First-principles data

crystal  space group  case  functional  remark  εzz (z normal to the (0001) plane) [%]
HfRe2  P63/mmc  +1.5% biaxial strain in the (0001) plane  PBEsol  -  -1.421
CrMoN2  P3m1  under biaxial strain of -1.5% in the (0001) plane  PBEsol  -  0.767
Zr2CN  R-3m  under biaxial strain of +1% in the (0001) plane  PBE  -  -0.594
h-BN  P63/mmc  -2% biaxial strain in the (0001) plane  rev-vdW-DF2  -  -0.354
PdAu  R-3m  under biaxial strain of -0.5% in the (0001) plane  PBEsol  -  0.520
CdHgZnS3  P3m1  under biaxial strain of +2% in the (0001) plane  PBE  -  -1.464
TiNb3Al2C2  P3m1  +1.2% biaxial strain in the (0001) plane  PBEsol  -  -0.875
ordered In0.75Ga0.25Se0.75S0.25  P3m1  under biaxial strain of +1% in the (0001) plane  PBE+D3(BJ)  -  -0.606
ordered In0.5Ga0.5S0.25Se0.75  P3m1  under biaxial strain of +4.5% in the (0001) plane  PBE+D3(BJ)  -  -2.989
corundum V2O3  R-3c  +1.5% biaxial strain in the (0001) plane  PBEsol  -  -1.455
rhombohedral BTO  -  under biaxial strain of +1% in the (0001) plane  PBEsol  -  -0.307
CaHfAs2  R-3m  under biaxial strain of +0.5% in the (0001) plane  PBEsol  -  -0.428
Hf2P  P-62m  under biaxial strain of +3% in the (0001) plane  r2SCAN  -  -3.401
TiPt2Se6  P-3m1  -1.2% biaxial strain in the (0001) plane  PBE+D3(BJ)  -  1.355
GaI3O9  P6_3  under biaxial strain of +2.4% in the (0001) plane  PBE  -  -2.741
quartz (silica)  P3_221  under biaxial strain of +3.6% in the (0001) plane  PBEsol  -  -0.388
NaNbSe2  P6_3/mmc  under biaxial strain of +1.2% in the (0001) plane  PBEsol  -  -0.807
ordered ZnSn0.5Si0.5O3  R3  under biaxial strain of +2.4% in the (0001) plane  r2SCAN  -  -1.474
Zr3CN  R-3  -1% biaxial strain in the (0001) plane  PBEsol  -  0.707
ordered Ge0.3Si0.7  R3m  under biaxial strain of -1% in the (0001) plane  PBEsol  -  0.438
MgZn4S5  R3m  +1% biaxial strain in the (0001) plane  LDA  -  -0.693
ZrNbN2  P-6m2  under biaxial strain of -3% in the (0001) plane  PBE  -  1.529
ordered In0.75Ga0.25Sb0.25P0.75  R3m  under biaxial strain of -1% in the (0001) plane  LDA  -  0.661
ilmenite magnesium titanate  -  under biaxial strain of -2% in the (0001) plane  PBE  -  1.335
Ga2AlN3  P3m1  +4.5% biaxial strain in the (0001) plane  PBEsol  -  -1.750
bismuth ferrite  R3c  under biaxial strain of -1% in the (0001) plane  PBEsol  not the ground state  1.134
TiMo3Se4Te4  P3m1  under biaxial strain of -1% in the (0001) plane  PBE+D3(BJ)  -  0.464
ordered MgSe0.25Te0.75  P3m1  under biaxial strain of +1.5% in the (0001) plane  PBE  -  -1.301
shandite (Ni3Pb2S2)  -  under biaxial strain of +2% in the (0001) plane  r2SCAN  -  -1.674
ordered RuGe0.25Si0.75  R3  under biaxial strain of -1% in the (0001) plane  PBEsol  -  0.677
ordered Sc0.5In0.5N  P3m1  under biaxial strain of +1.5% in the (0001) plane  PBEsol  -  -2.260
NbWSe4  P-6m2  -1.2% biaxial strain in the (0001) plane  PBE+D3(BJ)  -  0.394